When an O atom (bonded to 3 In and 1 Ga; 3.98 Å from the defect) at an O vacancy with one H 3.9 Å away (charge -1; as H on metal; the missing O was bonded to 2 Ga and 1 Zn; the metals nearest to the vacant site are Ga at 1.3 Å, Ga at 2.1 Å, In at 2.1 Å, Ga at 3.3 Å and Ga at 3.4 Å) in a-In–Ga–Zn–O with cation ratio In:Ga:Zn = 1:2:1 is calculated with r2SCAN (remark: not checked against measurements; a learned potential made the glass; metals trap two of the electrons, and in HSE06 such forms are almost never as stable as charge +1; without the cell's charged background, about 0.2 eV higher per unit of positive charge; with the core hole its sign may differ), the O 1s BE shift (initial state only) vs. mean O BE of the defect-free film is -0.08 eV and the initial-state ΔBE(O 1s) vs. the same atom without the defect is -0.06 eV. When an O atom (bonded to 1 In, 1 Ga and 1 Zn; to 1 In, 1 Ga and 2 Zn without the defect; 3.56 Å from the defect) at interstitial H (charge +1; as a hydroxyl; nearest metals Zn at 2.3 Å, Zn at 2.4 Å, Zn at 2.5 Å, Ga at 2.6 Å and In at 2.9 Å) in InGaZnO₄ (amorphous, quench rate = 3 K/ps) is calculated with r2SCAN (remark: not checked against measurements; a learned potential made the glass; includes a lasting rearrangement of the glass; without the cell's charged background, about 0.2 eV higher per unit of positive charge; with the core hole its sign may differ), the O 1s BE shift (initial state only) vs. mean O BE of the defect-free film is -0.16 eV and the initial-state ΔBE(O 1s) vs. the same atom without the defect is -0.55 eV. We ran r2SCAN on an O atom (bonded to 2 Ga and 1 Zn; 3.59 Å from the defect) at interstitial H (charge -1; as a hydroxyl; nearest metals In at 2.4 Å, Ga at 2.5 Å, Ga at 2.7 Å, In at 2.8 Å and In at 2.8 Å) in a-In–Ga–Zn–O with cation ratio In:Ga:Zn = 1:4:1 (remark: not checked against measurements; a learned potential made the glass; metals trap two of the electrons, and in HSE06 such forms are almost never as stable as charge +1; includes a lasting rearrangement of the glass; without the cell's charged background, about 0.2 eV higher per unit of positive charge; with the core hole its sign may differ) and found that its O 1s BE shift (initial state only) vs. mean O BE of the defect-free film is 0.07 eV and its initial-state ΔBE(O 1s) vs. the same atom without the defect is 0.23 eV. When an O atom (neighbours Ga at 1.94 Å (which has 4 O), Zn at 2.05 Å (4 O), In at 2.20 Å (6 O), In at 2.22 Å (5 O); 2.48 Å from the defect) at an O vacancy holding one H (charge -1; as H on metal; the missing O was bonded to 1 In and 2 Ga; nearest metals In at 1.8 Å, Ga at 1.8 Å, Ga at 2.4 Å, Zn at 2.8 Å and In at 2.9 Å) in amorphous In-Ga-Zn oxide (In:Ga:Zn = 2:3:1) is calculated with r2SCAN (remark: not checked against measurements; a learned potential made the glass; metals trap two of the electrons, and in HSE06 such forms are almost never as stable as charge +1; without the cell's charged background, about 0.2 eV higher per unit of positive charge; with the core hole its sign may differ), the O 1s BE shift (initial state only) vs. mean O BE of the defect-free film is -0.45 eV and the initial-state ΔBE(O 1s) vs. the same atom without the defect is -0.53 eV. We ran r2SCAN on an O atom (bonded to 1 In and 3 Zn; 3.71 Å from the defect) at an O vacancy (charge +2; the missing O was bonded to 4 Zn; nearest metals Zn at 2.0 Å, Zn at 2.4 Å, Zn at 2.8 Å, Zn at 2.8 Å and Zn at 3.1 Å) in amorphous indium zinc oxide with an atomic In:Zn ratio of 1:2 (remark: not checked against measurements; a learned potential made the glass; includes a lasting rearrangement of the glass; without the cell's charged background, about 0.2 eV higher per unit of positive charge; with the core hole its sign may differ) and found that its O 1s BE shift (initial state only) vs. mean O BE of the defect-free film is 0.05 eV and its initial-state ΔBE(O 1s) vs. the same atom without the defect is -0.02 eV. We ran r2SCAN on an O atom (bonded to 3 In; 2.96 Å from the defect) at interstitial H (charge +1; as a hydroxyl; nearest metals In at 2.7 Å, In at 2.7 Å, In at 2.7 Å, In at 3.2 Å and In at 3.2 Å) in a-In–Ga–Zn–O with cation ratio In:Ga:Zn = 10:1:1 (remark: not checked against measurements; a learned potential made the glass; the structure isn't a minimum in HSE06; without the cell's charged background, about 0.2 eV higher per unit of positive charge; with the core hole its sign may differ) and found that its O 1s BE shift (initial state only) vs. mean O BE of the defect-free film is -0.69 eV and its initial-state ΔBE(O 1s) vs. the same atom without the defect is 0.08 eV. When an O atom (neighbours Zn at 1.96 Å (which has 4 O), Zn at 1.97 Å (4 O), Zn at 2.02 Å (5 O), In at 2.14 Å (6 O)) in amorphous In-Zn oxide (In:Zn = 1:5) (defect-free, quenched sample 5) is calculated with r2SCAN (remark: not checked against measurements; a learned potential made the glass), the O 1s BE shift (initial state only) vs. mean O BE of the defect-free film is -0.17 eV. We ran r2SCAN on an O atom (bonded to 3 Ga; 3.43 Å from the defect) (the lower in shift of 2 such) at interstitial H (charge -1; as H on metal; nearest metals Ga at 1.7 Å, Ga at 1.8 Å, Ga at 2.6 Å, Ga at 2.9 Å and Ga at 3.2 Å) in Ga₂O₃ with an amorphous structure (remark: not checked against measurements; a learned potential made the glass; usually not the lowest form at this charge; without the cell's charged background, about 0.2 eV higher per unit of positive charge; with the core hole its sign may differ) and found that its O 1s BE shift (initial state only) vs. mean O BE of the defect-free film is -0.55 eV and its initial-state ΔBE(O 1s) vs. the same atom without the defect is -0.45 eV. We ran r2SCAN on an O atom (bonded to 1 Ga and 3 Zn; 3.58 Å from the defect) at interstitial H (charge -1; as a hydroxyl; nearest metals Zn at 2.5 Å, Ga at 2.6 Å, Ga at 2.6 Å, Zn at 2.7 Å and Zn at 2.9 Å) in amorphous gallium zinc oxide with an atomic Ga:Zn ratio of 1:1 (remark: not checked against measurements; a learned potential made the glass; metals trap two of the electrons; without the cell's charged background, about 0.2 eV higher per unit of positive charge; with the core hole its sign may differ) and found that its O 1s BE shift (initial state only) vs. mean O BE of the defect-free film is 0.14 eV and its initial-state ΔBE(O 1s) vs. the same atom without the defect is 0.05 eV. We ran r2SCAN on an O atom (bonded to 1 In and 2 Ga; 2.72 Å from the defect) at an O vacancy holding one H (charge -1; as H on metal; the missing O was bonded to 1 In and 2 Ga; nearest metals Ga at 1.6 Å, Ga at 1.6 Å, In at 2.3 Å, In at 3.4 Å and Ga at 3.6 Å) in amorphous In-Ga oxide (In:Ga = 1:1) (remark: not checked against measurements; a learned potential made the glass; metals trap two of the electrons, and in HSE06 such forms are almost never as stable as charge +1; without the cell's charged background, about 0.2 eV higher per unit of positive charge; with the core hole its sign may differ) and found that its O 1s BE shift (initial state only) vs. mean O BE of the defect-free film is 0.33 eV and its initial-state ΔBE(O 1s) vs. the same atom without the defect is -0.13 eV. When an O atom (bonded to 1 In and 2 Ga; 3.10 Å from the defect) at an O vacancy holding one H (charge -1; as H on metal; the missing O was bonded to 1 In and 2 Ga; nearest metals Ga at 1.4 Å, Ga at 1.6 Å, In at 2.4 Å, Ga at 2.9 Å and Ga at 3.4 Å) in amorphous indium gallium oxide with an atomic In:Ga ratio of 1:5 is calculated with r2SCAN (remark: not checked against measurements; a learned potential made the glass; metals trap two of the electrons, and in HSE06 such forms are almost never as stable as charge +1; without the cell's charged background, about 0.2 eV higher per unit of positive charge; with the core hole its sign may differ), the O 1s BE shift (initial state only) vs. mean O BE of the defect-free film is 0.41 eV and the initial-state ΔBE(O 1s) vs. the same atom without the defect is 0.05 eV. When an O atom (of a hydroxyl; neighbours Ga at 1.87 Å (which has 4 O), Zn at 2.08 Å (4 O), Zn at 2.20 Å (4 O); H at 0.974 Å; 0.97 Å from the defect) at interstitial H (charge +1; as a hydroxyl; nearest metals Zn at 2.5 Å, Ga at 2.5 Å, Zn at 2.6 Å, Zn at 2.9 Å and Zn at 3.1 Å) in amorphous gallium zinc oxide with an atomic Ga:Zn ratio of 1:2 is calculated with r2SCAN (remark: not checked against measurements; a learned potential made the glass; without the cell's charged background, about 0.2 eV higher per unit of positive charge; with the core hole its sign may differ), the O 1s BE shift (initial state only) vs. mean O BE of the defect-free film is 1.13 eV and the initial-state ΔBE(O 1s) vs. the same atom without the defect is 2.06 eV. We ran r2SCAN on an O atom (bonded to 1 In, 1 Ga and 1 Zn; 3.77 Å from the defect) at an O vacancy with one H 2.5 Å away (charge -1; as H on metal; the missing O was bonded to 2 In, 1 Ga and 1 Zn; the metals nearest to the vacant site are In at 1.8 Å, In at 1.9 Å, Ga at 2.3 Å, Zn at 2.5 Å and Zn at 3.7 Å) in a-In–Ga–Zn–O with cation ratio In:Ga:Zn = 1:3:2 (remark: not checked against measurements; a learned potential made the glass; metals trap two of the electrons, and in HSE06 such forms are almost never as stable as charge +1; without the cell's charged background, about 0.2 eV higher per unit of positive charge; with the core hole its sign may differ) and found that its O 1s BE shift (initial state only) vs. mean O BE of the defect-free film is -0.38 eV and its initial-state ΔBE(O 1s) vs. the same atom without the defect is -0.25 eV. When an O atom (bonded to 2 In and 1 Ga; 3.05 Å from the defect) at an O vacancy holding two H (charge +2; as one H on metal and a hydroxyl; the missing O was bonded to 2 In and 2 Ga; nearest metals Ga at 1.9 Å, In at 2.2 Å, In at 2.3 Å, Ga at 3.3 Å and Ga at 3.5 Å) in amorphous indium gallium oxide with an atomic In:Ga ratio of 2:1 is calculated with r2SCAN (remark: not checked against measurements; a learned potential made the glass; without the cell's charged background, about 0.2 eV higher per unit of positive charge; with the core hole its sign may differ), the O 1s BE shift (initial state only) vs. mean O BE of the defect-free film is -0.08 eV and the initial-state ΔBE(O 1s) vs. the same atom without the defect is 0.11 eV. When an O atom (neighbours Zn at 1.91 Å (which has 4 O), Zn at 1.97 Å (3 O), In at 2.04 Å (4 O); 2.39 Å from the defect) at an O vacancy (charge 0; the missing O was bonded to 2 In and 2 Zn; nearest metals Zn at 1.6 Å, Zn at 1.8 Å, In at 1.8 Å, In at 2.5 Å and Zn at 3.7 Å) in a-In–Ga–Zn–O with cation ratio In:Ga:Zn = 3:1:1 is calculated with r2SCAN (remark: not checked against measurements; a learned potential made the glass; with the core hole its sign may differ), the O 1s BE shift (initial state only) vs. mean O BE of the defect-free film is -0.14 eV and the initial-state ΔBE(O 1s) vs. the same atom without the defect is 0.52 eV. We ran r2SCAN on an O atom (bonded to 2 Ga and 2 Zn; 2.72 Å from the defect) at an O vacancy (charge 0; the missing O was bonded to 2 Ga and 1 Zn; nearest metals Ga at 1.5 Å, Ga at 1.5 Å, Zn at 2.3 Å, Ga at 2.9 Å and Ga at 3.3 Å) in amorphous gallium zinc oxide with an atomic Ga:Zn ratio of 2:1 (remark: not checked against measurements; a learned potential made the glass; with the core hole its sign may differ) and found that its O 1s BE shift (initial state only) vs. mean O BE of the defect-free film is -0.01 eV and its initial-state ΔBE(O 1s) vs. the same atom without the defect is 0.05 eV. We ran r2SCAN on an O atom (bonded to 3 In; 3.82 Å from the defect) at interstitial H (charge -1; as H on metal; nearest metals Ga at 1.7 Å, In at 2.0 Å, Ga at 2.6 Å, In at 3.6 Å and Ga at 3.7 Å) in amorphous indium gallium oxide with an atomic In:Ga ratio of 3:1 (remark: not checked against measurements; a learned potential made the glass; usually not the lowest form at this charge; without the cell's charged background, about 0.2 eV higher per unit of positive charge; with the core hole its sign may differ) and found that its O 1s BE shift (initial state only) vs. mean O BE of the defect-free film is -0.42 eV and its initial-state ΔBE(O 1s) vs. the same atom without the defect is 0.02 eV. When an O atom (neighbours Ga at 1.83 Å (which has 4 O), In at 2.15 Å (4 O), In at 2.15 Å (5 O); 2.47 Å from the defect) at interstitial H (charge -1; as H on metal; nearest metals In at 1.9 Å, In at 2.0 Å, In at 2.7 Å, In at 2.9 Å and In at 3.5 Å) in amorphous In-Ga-Zn oxide (In:Ga:Zn = 4:1:1) is calculated with r2SCAN (remark: not checked against measurements; a learned potential made the glass; usually not the lowest form at this charge; without the cell's charged background, about 0.2 eV higher per unit of positive charge; with the core hole its sign may differ), the O 1s BE shift (initial state only) vs. mean O BE of the defect-free film is -0.15 eV and the initial-state ΔBE(O 1s) vs. the same atom without the defect is -0.50 eV. When an O atom (bonded to 3 Ga; 3.12 Å from the defect) at an O vacancy holding one H (charge -1; as H on metal; the missing O was bonded to 2 Ga and 1 Zn; nearest metals Ga at 1.4 Å, Ga at 1.8 Å, Zn at 2.8 Å, Ga at 3.2 Å and Ga at 3.3 Å) in amorphous gallium zinc oxide with an atomic Ga:Zn ratio of 5:1 is calculated with r2SCAN (remark: not checked against measurements; a learned potential made the glass; metals trap two of the electrons; without the cell's charged background, about 0.2 eV higher per unit of positive charge; with the core hole its sign may differ), the O 1s BE shift (initial state only) vs. mean O BE of the defect-free film is 0.56 eV and the initial-state ΔBE(O 1s) vs. the same atom without the defect is 0.08 eV. When an O atom (bonded to 1 In, 1 Ga and 1 Zn; 2.81 Å from the defect) at an O vacancy holding one H (charge +1; as H on metal; the missing O was bonded to 2 In and 2 Zn; nearest metals Zn at 1.9 Å, Zn at 2.0 Å, In at 2.2 Å, In at 2.4 Å and Ga at 3.3 Å) in amorphous In-Ga-Zn oxide (In:Ga:Zn = 5:1:3) is calculated with r2SCAN (remark: not checked against measurements; a learned potential made the glass; without the cell's charged background, about 0.2 eV higher per unit of positive charge; with the core hole its sign may differ), the O 1s BE shift (initial state only) vs. mean O BE of the defect-free film is 0.41 eV and the initial-state ΔBE(O 1s) vs. the same atom without the defect is -0.06 eV. When an O atom (bonded to 2 In and 2 Ga; 3.59 Å from the defect) at interstitial H (charge +1; as a hydroxyl; nearest metals Ga at 2.5 Å, In at 2.7 Å, Zn at 2.8 Å, Ga at 3.1 Å and In at 3.1 Å) in a-In–Ga–Zn–O with cation ratio In:Ga:Zn = 3:2:1 is calculated with r2SCAN (remark: not checked against measurements; a learned potential made the glass; includes a lasting rearrangement of the glass; without the cell's charged background, about 0.2 eV higher per unit of positive charge; with the core hole its sign may differ), the O 1s BE shift (initial state only) vs. mean O BE of the defect-free film is 0.57 eV and the initial-state ΔBE(O 1s) vs. the same atom without the defect is 0.23 eV. We ran r2SCAN on an O atom (bonded to 1 In and 2 Ga; 2.82 Å from the defect) at an O vacancy (charge +2; the missing O was bonded to 1 Ga and 3 Zn; nearest metals Zn at 2.3 Å, Zn at 2.4 Å, Zn at 2.6 Å, Ga at 3.0 Å and Zn at 3.4 Å) in a-In–Ga–Zn–O with cation ratio In:Ga:Zn = 2:1:3 (remark: not checked against measurements; a learned potential made the glass; without the cell's charged background, about 0.2 eV higher per unit of positive charge; with the core hole its sign may differ) and found that its O 1s BE shift (initial state only) vs. mean O BE of the defect-free film is -0.01 eV and its initial-state ΔBE(O 1s) vs. the same atom without the defect is -0.11 eV. We ran r2SCAN on an O atom (bonded to 4 In; to 3 In without the defect; 2.91 Å from the defect) at interstitial H (charge -1; as H on metal; nearest metals In at 1.8 Å, Zn at 2.6 Å, In at 3.1 Å, Zn at 3.1 Å and Zn at 3.1 Å) in amorphous indium zinc oxide with an atomic In:Zn ratio of 1:1 (remark: not checked against measurements; a learned potential made the glass; usually not the lowest form at this charge; without the cell's charged background, about 0.2 eV higher per unit of positive charge; with the core hole its sign may differ) and found that its O 1s BE shift (initial state only) vs. mean O BE of the defect-free film is -0.03 eV and its initial-state ΔBE(O 1s) vs. the same atom without the defect is -0.23 eV. We ran r2SCAN on an O atom (bonded to 4 In; 3.51 Å from the defect) at interstitial H (charge -1; as H on metal; nearest metals In at 1.9 Å, In at 1.9 Å, In at 3.2 Å, In at 3.2 Å and In at 3.5 Å) in amorphous indium zinc oxide with an atomic In:Zn ratio of 5:1 (remark: not checked against measurements; a learned potential made the glass; usually not the lowest form at this charge; includes a lasting rearrangement of the glass; without the cell's charged background, about 0.2 eV higher per unit of positive charge; with the core hole its sign may differ) and found that its O 1s BE shift (initial state only) vs. mean O BE of the defect-free film is 0.45 eV and its initial-state ΔBE(O 1s) vs. the same atom without the defect is -0.07 eV. When an O atom (neighbours Zn at 1.95 Å (which has 4 O), Zn at 2.03 Å (5 O), Zn at 2.11 Å (4 O), In at 2.19 Å (5 O); 1.75 Å from the defect) at an O vacancy (charge +2; the missing O was bonded to 1 In and 2 Zn; nearest metals Zn at 2.2 Å, In at 2.2 Å, Zn at 2.2 Å, Zn at 2.5 Å and Zn at 2.8 Å) in amorphous In-Zn oxide (In:Zn = 1:3) is calculated with r2SCAN (remark: not checked against measurements; a learned potential made the glass; without the cell's charged background, about 0.2 eV higher per unit of positive charge; with the core hole its sign may differ), the O 1s BE shift (initial state only) vs. mean O BE of the defect-free film is 0.26 eV and the initial-state ΔBE(O 1s) vs. the same atom without the defect is 0.85 eV. We ran r2SCAN on an O atom (bonded to 1 Ga and 3 Zn; 2.49 Å from the defect) at interstitial H (charge -1; as H on metal; nearest metals In at 1.8 Å, In at 2.2 Å, Ga at 2.7 Å, Zn at 2.8 Å and Ga at 2.9 Å) in a-In–Ga–Zn–O with cation ratio In:Ga:Zn = 2:1:2 (remark: not checked against measurements; a learned potential made the glass; usually not the lowest form at this charge; without the cell's charged background, about 0.2 eV higher per unit of positive charge; with the core hole its sign may differ) and found that its O 1s BE shift (initial state only) vs. mean O BE of the defect-free film is 0.45 eV and its initial-state ΔBE(O 1s) vs. the same atom without the defect is -0.06 eV. We ran r2SCAN on an O atom (bonded to 4 In; 3.20 Å from the defect) at an O vacancy holding one H (charge +1; as H on metal; the missing O was bonded to 4 In; nearest metals In at 2.0 Å, In at 2.1 Å, In at 2.2 Å, In at 2.9 Å and In at 3.5 Å) in In₂O₃ with an amorphous structure (remark: not checked against measurements; a learned potential made the glass; without the cell's charged background, about 0.2 eV higher per unit of positive charge; with the core hole its sign may differ) and found that its O 1s BE shift (initial state only) vs. mean O BE of the defect-free film is 0.00 eV and its initial-state ΔBE(O 1s) vs. the same atom without the defect is -0.12 eV. We ran r2SCAN on an O atom (bonded to 5 Zn; 2.42 Å from the defect) at an O vacancy holding one H (charge +1; as H on metal; the missing O was bonded to 4 Zn; nearest metals Zn at 1.9 Å, Zn at 2.0 Å, Zn at 2.0 Å, Zn at 2.4 Å and Zn at 3.1 Å) in amorphous gallium zinc oxide with an atomic Ga:Zn ratio of 1:5 (remark: not checked against measurements; a learned potential made the glass; without the cell's charged background, about 0.2 eV higher per unit of positive charge; with the core hole its sign may differ) and found that its O 1s BE shift (initial state only) vs. mean O BE of the defect-free film is -0.04 eV and its initial-state ΔBE(O 1s) vs. the same atom without the defect is 0.24 eV. When an O atom (bonded to 4 Zn; 3.47 Å from the defect) at an O vacancy holding two H (charge 0; as two H on metals; the missing O was bonded to 2 In and 2 Zn; nearest metals Zn at 1.8 Å, In at 2.2 Å, In at 2.4 Å, Zn at 2.6 Å and Ga at 3.3 Å) in a-In–Ga–Zn–O with cation ratio In:Ga:Zn = 1:1:2 is calculated with r2SCAN (remark: not checked against measurements; a learned potential made the glass; with the core hole its sign may differ), the O 1s BE shift (initial state only) vs. mean O BE of the defect-free film is 0.31 eV and the initial-state ΔBE(O 1s) vs. the same atom without the defect is 0.05 eV. We ran r2SCAN on an O atom (bonded to 4 Zn; 2.70 Å from the defect) at interstitial H (charge -1; as H on metal; nearest metals Zn at 1.7 Å, Zn at 1.7 Å, Zn at 3.1 Å, Zn at 3.1 Å and Zn at 3.3 Å) in amorphous In-Ga-Zn oxide (In:Ga:Zn = 1:3:6) (remark: not checked against measurements; a learned potential made the glass; usually not the lowest form at this charge; without the cell's charged background, about 0.2 eV higher per unit of positive charge; with the core hole its sign may differ) and found that its O 1s BE shift (initial state only) vs. mean O BE of the defect-free film is -0.10 eV and its initial-state ΔBE(O 1s) vs. the same atom without the defect is -0.25 eV.